First-principles data

(010)-oriented GaIn₂P₂As surface (Cm), 8.2 Å thick film / r2SCAN+D3(BJ)-ATM / EA 3.83 eV
purple plague (AuAl2) (Fm-3m), (311) surface, 5.4 Å film / vdW-DF2 / work function Φ 4.59 eV